Calculated properties

formula & symmetry & system & method & result \\
\hline
SrCaSn & Pnma & (100) surface & r²SCAN+rVV10 & γ_surf 0.74 J m-2 \\
beta-SrCN2 & - & - & r2SCAN & maximum phonon frequency ω_max at the Gamma point (no NAC) 2041 cm⁻¹; dominant Raman peak position (700–1400 cm⁻¹ window) 1305 cm⁻¹; differential Raman cross-section per unit volume of the most intense peak between 700 and 1400 cm⁻¹ 116.3 10⁻⁹ per cm and steradian; integrated intensity of the strongest Raman peak between 700 and 1400 cm⁻¹ relative to the whole spectrum 21 %; differential Raman cross-section per unit volume summed over all non-LO lines between 700 and 1400 cm⁻¹ 116.3 10⁻⁹ per cm and steradian \\